Formula, Symmetry, System, Functional, Remark, Result
Zn2MgO3, P3m1, -, r²SCAN, -, min. optical phonon freq. at Γ (imag. as negative) 57.27 cm-1; ε∞ (isotropic average) 3.719; static refractive index n(0) averaged over directions 1.928
Co2RhTa, P4/mmm, biaxially strained by -2% in the (100) plane, GGA-PBEsol, -, electronic density of states near the Fermi level (within about 0.2 eV) 0.867 states/eV per atom; mean magnitude of the group velocity on the Fermi surface 3.068 10⁵ m/s; strain energy Es 14.23 meV/atom; avg. in-plane stress (+ = tension) -9.113 GPa
Fe2CoAlC, P4/mmm, -, LDA, doubtful, bulk modulus K 271 GPa
Mn6SSe4Te, P3m1, -, MACE-MPA-0 (machine-learned potential), -, bulk modulus K 41 GPa
Ni9Co2Mn, P4/mmm, 4 GPa, WC, -, theoretical band gap 0.00 eV
Ga2S2Te, I41md, "-3% biaxial strain in the (110) plane, other dimensions held", r²SCAN, -, electron band mass 0.38 m₀
AlIrO4, Cmmm, -, GGA-PBEsol, -, atomic volume 9.8 Å3/atom
MgSe2, Pa-3, in the MgTe2 lattice, rSCAN, doubtful, hole effective mass mh* harmonically averaged over directions 0.962 m₀
h-BN, P63/mmc, +0.5% uniaxial strain along [1-100], rev-vdW-DF2, doubtful, hole effective mass mh* harmonically averaged over directions 0.969 m₀
Ta2Zn, Fmmm, -, LDA, -, theoretical band gap 0.00 eV
ordered Sr3Al0.5Ga0.5O, P4/mmm, ordered P4/mmm structure with 67% unlike-atom pairs, HISS, -, theoretical band gap 0.00 eV
Co2Cu, I4/mcm, -, PBEsol+DMFT, -, maximum long-time d-shell magnetic moment in the paramagnetic phase 1.154 μB; max. instantaneous d moment 1.706 μB; quasiparticle mass enhancement 3.306